* hydroxylated α-Al2O3(0001) (15.3 bridging OH/nm²), band of the Hf-O stretch of O bonded to two Al and Hf (mixed with the Al-O stretch of O bonded to two Al and Hf; one mode per cell) at the reacting site before the step O-HfCl3* + H2O → O-HfCl2(OH)* + HCl (earlier: HfCl4 binds at O-H and loses Cl as HCl), cell area 1.4 nm²: r2SCAN+rVV10 (remark: not checked against measurements) IR intensity per cell with the field normal to the surface 120 km/mol
* originally bare monoclinic HfO2(-111) on which O has been replaced by 2 Br at 3.1 per nm², recoil ejection of HfBr from the surface, HfBr (bridging ligands included) kicked normal to and out of the surface, 4 Hf-O, 1 Hf-Br and 1 Br-Hf bonds to the surface, Hf lying 2.50 Å below the top atom, 1.31 nm² lateral cell, 0 K: r²SCAN mean length of its Hf–O bonds with the surface prior to the kick 2.02 angstrom, Hf–Br bond length to the surface before the recoil 2.90 angstrom, Br–Hf bond length to the surface before the recoil 2.80 angstrom, pre-kick Hf-Br bond length in the group 2.67 angstrom, initial net Bader charge of the group 1.89 e, Bader effective charge of the struck hafnium atom before momentum transfer 2.50 e
* a shorted capacitor of polar (Pca21) Hf0.5Zr0.5O2 (001) between Mo(110) electrodes, 8 cation planes thick, ordered alloy, bcc Mo strained to fit the film, abrupt single-domain model, polarization counted from cubic fluorite, with Ta in place of the metal of the electrode's first plane at its top interface, polarized away from the top interface: RPBE on r2SCAN+rVV10 geometries (remark: not checked against measurements) shift of the top interface's electron barrier from the unmodified interface's -0.25 eV
* an O dangling bond (backed by two Al) near the interface of amorphous Al2O3 on monolayer MoS2, 1.6 Å into the amorphous Al2O3 from interface 1, total charge 0, reaction: O-H + H′2 → O-H′ + HH′: HISS (remark: one path at one site in one model; an end point may not be fully relaxed; the path dips below its start; not checked against measurements) forward reaction barrier 1.67 eV, reaction energy 0.00 eV
* InH3···BH2CH3 product complex formed by gas-phase ligand exchange between InH2(CH3) and BH3, total electron spin 0: r2SCAN-D4//ωB97X-D3(BJ) (remark: not checked against measurements) relative enthalpy at 298 K (vs. separated reactants) -153.6 kJ mol⁻¹
* diamond cubic Si (space group #227), substitutional Tc, spin-polarized, total moment 1 μB at charge state 0 and 0 μB at charge state -1: HISS (remark: such values missed their lab check) Franck–Condon relaxation energy in charge state 0 after a vertical transition from charge state -1 0.07 eV, S (q = 0, from the q = -1 geometry) 1.9, ħω_eff, charge state q = 0, along the 0/-1 configuration coordinate 38 meV, Franck–Condon relaxation energy in charge state -1 after a vertical transition from charge state 0 0.07 eV, S (q = -1, from the q = 0 geometry) 1.8, ħω_eff, charge state q = -1, along the 0/-1 configuration coordinate 39 meV
* amorphous Al2O3 between TiN(001) electrodes, added O atom (bonded to 6 Ti at 2.16 to 2.21 Å; 4.2 Å into the electrode from the electrode's outer plane) at O on N's site (4.2 Å into the electrode from the electrode's outer plane) in a stack: r2SCAN ΔSCF (remark: atoms' shifts narrowly missed their lab check; one small model of the interface; the stack has a lower, rebuilt form) O 1s BE (vs. EF, calibrated to one measured line) 531.46 eV
* clean (110) surface of molybdenum, intact adsorbed Al(NMe2)3, coverage 0.89 × 10¹⁴ cm⁻²: r2SCAN on r2SCAN+rVV10 geometries work function (WF) of the surface with the adsorbed species 3.10 eV
* (101) facet of anatase TiO2, fluorinated with 10.3 F per nm², ligand transfer F* + AlCl(CH3)2 → CH3* + AlFCl(CH3), which hands CH3 to a top Ti atom (originally bonded to 4 O and 2 F), 1.16 nm² surface cell: RPBE//r2SCAN+rVV10 (remark: r2SCAN+rVV10 missed its lab check on barriers; a higher saddle may lie on the way; the path was followed in a higher electronic state) apparent activation barrier relative to the separated reactants 1.04 eV, reverse barrier height referenced to the adsorbed products 0.30 eV
* missing O atom near the interface of a GeO2 film on Ge(111), a-GeO2 side, 0.6 Å from interface 1, site with 2 Ge nearest neighbors: HSE06 (remark: one site in one model) net spin magnetic moment in charge state +2 0.00 μ_B, shortest Ge···Ge separation across the vacancy, charge state +2 5.06 angstrom
* 3C-SiC (space group #216), Ni-for-Si substitution, 3C polytype, charge +1, spin 1/2, about C3v symmetry, nucleus: C with 3 Si at 1.88 Å and 1 Ni at 1.93 Å, 1.93 Å from the atom with the most spin: HSE06 isotropic ¹³C hyperfine coupling constant 66.3 MHz, anisotropic ¹³C HFC A_aniso (A∥ = A_iso + 2A_aniso) 28.0 MHz, spin density integrated over the atom's Voronoi cell 0.279 electrons, s contribution to the site's PAW-sphere spin magnetisation 0.014 electrons, p-orbital spin population in the atom's PAW sphere 0.146 electrons
* oxygen vacancy near the interface of (0001)-oriented GaN with HfO2, interface 1, GaN (0001) (Ga face)/amorphous HfO2, d = 3.3 Å into the HfO2, site bonded to 4 Hf atoms: TASK (remark: one site in one model; one charge is only metastable; the defect moves or rebonds away from this site; a lower structure may be missing; the same calculation in HSE06 missed its lab check) thermodynamic charge transition level ε(+2/+1) referenced to the GaN valence band maximum 5.75 eV